Calculated properties

## Mg1 S1 Se1 in Cm, No. 8
RPA@r2SCAN results
alloy formation enthalpy from the R-3m parent compounds MgSe2 and MgS2: 10.64 meV per atom

## ordered MgSe0.5S1.5 in Pm, No. 6
HSE06 results
alloy formation enthalpy from the R-3m parent compounds MgSe2 and MgS2: 15.10 meV per atom